Formula  Functional  Remark  Result
B2 YAg (110) on top of tetragonal Ti5Te4 (100)  r2SCAN+rVV10  -  work of separation 0.99 J/m²; shortest distance across 2.89 Å; contact potential -0.39 eV
NiSi2 on top of CdS (000-1)  r2SCAN with HSE06 band edges  this method failed a lab check: a barrier's change between two contacts on one III–V crystal; this method failed a lab check: a barrier's change between two nitrides or other such compounds on Si or Ge  electron barrier 0.89 eV; hole barrier 1.27 eV
Mo3In gate electrode on a-Al2O3  r2SCAN  a learned potential made the glass  work function of the parted electrode 4.176 eV; unrelaxed work of separation 0.819 J/m²
orthorhombic CaTi2O4 (001)/hexagonal InGaO3 (0001)  r2SCAN+rVV10 with HSE06 band edges  this method failed a lab check: a barrier's change between two metals on one substrate  electron barrier -0.58 eV; hole barrier 3.88 eV
Y3Ni gate electrode on a-SiO2  r2SCAN  a learned potential made the glass  effective work function 3.275 eV; work function of the parted electrode 2.926 eV
P-6m2 WC(10-10) on P-4m2 HgCdTe2(001) [zincblende (100)]  r2SCAN+rVV10  this method failed a lab check: work of separation  work of separation 0.42 J/m²
Pn-3m Cu2O(110) on Fd-3m ZnAl2S4(110)  r2SCAN+rVV10  -  work of separation 1.13 J/m²; shortest distance across 1.81 Å; interface dipole -0.89 eV
chalcopyrite CuAlTe2 (110) on top of zinc-blende ZnTe (110)  HSE06  -  valence offset (film less substrate) 0.23 eV